Computed values

formula, symmetry, system, functional, remark, result
4H-SiC, P63mc, "Ga on Si's site next to Sc on Si's site, in its lowest form at each charge", DD-r2SCAN, the spin is unsure; not checked against measurements, "algebraically smallest eigenvalue of Pij, the elastic dipole tensor, in the 0 charge state (positive if the crystal expands) 12.5 eV; second-largest principal component of the elastic dipole tensor for charge state 0 (positive if the defect expands the lattice) 22.2 eV; largest principal value of the elastic dipole tensor in charge state 0 (positive for lattice expansion) 22.3 eV"
o-hafnium oxide, "Pca2_1, #29", "Sc_Hf-Si_Hf complex, lowest-energy structure taken separately for each charge", r2SCAN, the supercell may bias an open shell's anisotropy; not checked against measurements, "minimum principal component of the elastic dipole tensor, charge state -2, Fermi level at the valence band maximum (positive for expansion) 2.6 eV; intermediate principal double-force moment of the defect (elastic dipole, positive = expansive), charge -2, Fermi level at the top of the valence band 7.0 eV; largest eigenvalue of the defect force-dipole tensor at charge -2, with the Fermi level at the valence band edge (positive when the defect expands the lattice) 10.3 eV"
α-quartz silica, -, "Al_Si-Zr_Si complex, lowest-energy structure taken separately for each charge", r2SCAN, the pair may not be bound; not checked against measurements, "minimum principal component of the elastic dipole tensor, charge state -1, Fermi level at the valence band maximum (positive for expansion) 3.0 eV; intermediate principal double-force moment of the defect (elastic dipole, positive = expansive), charge -1, Fermi level at the top of the valence band 6.2 eV; largest eigenvalue of the defect force-dipole tensor at charge -1, with the Fermi level at the valence band edge (positive when the defect expands the lattice) 11.8 eV"
alpha-beryllium oxide, -, "Li_Be-Li_Be complex, lowest-energy structure taken separately for each charge", HSE06, not checked against measurements, "minimum principal component of the elastic dipole tensor, charge state +1, Fermi level at the valence band maximum (positive for expansion) 4.6 eV; intermediate principal double-force moment of the defect (elastic dipole, positive = expansive), charge +1, Fermi level at the top of the valence band 21.5 eV; largest eigenvalue of the defect force-dipole tensor at charge +1, with the Fermi level at the valence band edge (positive when the defect expands the lattice) 25.8 eV"
alpha-quartz germanium dioxide, "P3_121, #152", "Cl_O-V_O complex, most stable configuration on the diffusion path", PBEsol, the pair may not be bound; a rival form or path lies close; depends on the cell's size; not checked against measurements, "minimum principal component of the elastic dipole tensor, charge state +3, Fermi level at the valence band maximum (positive for expansion) -7.4 eV; intermediate principal double-force moment of the defect (elastic dipole, positive = expansive), charge +3, Fermi level at the top of the valence band 4.6 eV; largest eigenvalue of the defect force-dipole tensor at charge +3, with the Fermi level at the valence band edge (positive when the defect expands the lattice) 6.0 eV"
germanium-I, -, "As_Ge-V_Ge complex, lowest-energy structure taken separately for each charge", DD-r2SCAN, -, "algebraically smallest eigenvalue of Pij, the elastic dipole tensor, in the 0 charge state (positive if the crystal expands) -16.9 eV; second-largest principal component of the elastic dipole tensor for charge state 0 (positive if the defect expands the lattice) -6.4 eV; largest principal value of the elastic dipole tensor in charge state 0 (positive for lattice expansion) 1.5 eV"
β-silicon nitride, "P6_3/m, #176", "Al_Si-Si_N complex, lowest-energy structure taken separately for each charge", r2SCAN, the pair may not be bound; not checked against measurements, "minimum principal component of the elastic dipole tensor, charge state -2, Fermi level at the valence band maximum (positive for expansion) 11.2 eV; intermediate principal double-force moment of the defect (elastic dipole, positive = expansive), charge -2, Fermi level at the top of the valence band 27.5 eV; largest eigenvalue of the defect force-dipole tensor at charge -2, with the Fermi level at the valence band edge (positive when the defect expands the lattice) 35.0 eV"
wurtzite AlN, P63mc, "Hf on Al's site next to Hf on Al's site, in its lowest form at each charge", HSE06, not checked against measurements, "minimum principal component of the elastic dipole tensor, charge state +1, Fermi level at the valence band maximum (positive for expansion) 20.3 eV; intermediate principal double-force moment of the defect (elastic dipole, positive = expansive), charge +1, Fermi level at the top of the valence band 23.1 eV; largest eigenvalue of the defect force-dipole tensor at charge +1, with the Fermi level at the valence band edge (positive when the defect expands the lattice) 24.7 eV"